Calculated properties

ordered Ba0.5Sr0.5Hf0.0625Ti0.9375O3(001) slab [I4mm] / r2SCAN meta-GGA (remark: may be polar) / surface energy σ 1.24 J m-2
CsSbSe2 [P21/c] / r2SCAN meta-GGA / computed band gap 1.56 eV
K2GeBr4Cl2 [I4/mmm] / r²SCAN+rVV10 / net magnetic moment μ 0.00 μ_B/atom
Ti2RhAl(100) slab [I4/mmm] / r2SCAN meta-GGA / work function 3.99 eV
BaTm2ZnO5 [Pnma] / DD-RSH-CAM (remark: 4f levels left out) / computed band gap 6.07 eV
germanium monoxide [P212121] / HSE06 hybrid DFT / computed minimum direct energy gap 1.67 eV / computed fundamental gap including spin–orbit effects 1.63 eV
TmPt3Si2(101) slab [Imma] / r2SCAN meta-GGA (remark: perhaps lowered by a distortion) / surface energy σ 0.98 J m-2
tetragonal barium cyanamide / HSE06 hybrid DFT / computed band gap 3.81 eV
bcc chromium / r2SCAN meta-GGA / largest atomic magnetic moment 2.51 μ_B / saturation magnetization 0.00 T / spin polarization ratio at the Fermi energy (absolute value) 0.00 % / energy change from FM to the most stable non-FM ordering -260 meV per magnetic atom; vs experimental value: ordered moment 0.4 μB (bcc, for Cr, approximate value)
FeCo2Al4 [I4/mmm] / r2SCAN meta-GGA / bulk modulus B0 133 GPa
MgGaVO4(001) slab [P4122] / r²SCAN+U (remark: may be polar) / surface energy σ 1.54 J m-2
Nb2Tc2C3 [C2/m] / r2SCAN meta-GGA / mean atomic volume 11.9 Å3/atom
HoCu2Si2 [I4/mmm] / r2SCAN meta-GGA / formation enthalpy -0.64 eV per atom
BaB4S7 [Pmn21] / HSE06 hybrid DFT / computed minimum direct energy gap 3.71 eV
Cu2MgSiSe3S [Pmn21] / r2SCAN meta-GGA / mean atomic volume 21.1 Å3/atom
ruarsite (RuAsS) [P21/c], neutral Va_{S} center / r²SCAN+rVV10 / change in net magnetic moment per vacancy 0.00 μ_B
indium gallium zinc oxide [R3m], Co_{Zn} center / r²SCAN, against HSE06's band edges / donor ionisation energy (EC − ED) 1.03 eV / deepest defect transition level, from the nearer of the VBM and CBM 1.03 eV / defect luminescence band maximum 1.23 eV / defect capture barrier Eb (classical) 0.50 eV
Gd3Ni6Sn2 [Im-3m] / r2SCAN meta-GGA / computed band gap 0.00 eV
wurtz-stannite Ag2CdSiS4, Ni_{Ag} center / the study of a defect (r²SCAN, against HSE06's band edges) / formation energy of the defect with the Fermi level at mid-gap, under growth conditions that favour it 0.74 eV
Li2B [P-3m1] / r2SCAN meta-GGA / bulk modulus B0 31 GPa
LiTi3Te6 [P-3m1] / r²SCAN+rVV10 / bulk modulus B0 34 GPa
Zr3N2 [R-3c] / r2SCAN meta-GGA / formation enthalpy -1.58 eV per atom
Al2TeS2(101) slab [I41md] / r2SCAN meta-GGA (remark: may be polar) / surface energy σ 0.74 J m-2
orthorhombic dichromium boride, NSP calculation / r2SCAN meta-GGA / formation enthalpy -0.22 eV per atom